First-principles data

With r2SCAN+rVV10, we obtain for H2 adsorbed on amorphous Si3N4 with 4.3 NH2 and 4.3 NH per nm², carrying the product of CoCp(CO)2 → Co(C5H5)(CO)* + CO (1.16 nm² surface unit cell) (remark: one patch of a glass that a learned potential made; the precursor's own reaction is doubtful; the slab has a lower form) a shortest distance from the molecule's H to the surface's Co of 3.05 Å and a net Bader charge of the adsorbed molecule of -0.02 e.